Formula	Case	Method	⟨r(Si–O_carboxyl)⟩ [Å]	Mean length of the Si–N bonds to the ligand's amine donors [Å]	Mean silicon–oxygen distance for coordinated OH⁻ [Å]	Hydrogen-bond number N_HB (donor: solute, acceptor: outer waters)	no. of H-bonds accepted from outer H₂O
aqueous [Si(C2H4NO2)(OH)3]	trigonal bipyramidal, singlet, ligand bound by 1 amine N and 1 carboxyl O; ligand, in any protonation state: glycinate	B3LYP-D4/C-PCM with 12 explicit outer waters	1.754	1.992	1.675	4	5